[r²SCAN] Zn at the Cu Σ11 (332) symmetric tilt GB with [1-10] tilt axis (fcc), 1 solute atom per 1.20 nm² (remark: this method missed its lab check): segregation energy at the most stable site, relative to a substitutional site in bulk Cu (negative = favorable segregation) = -0.13 eV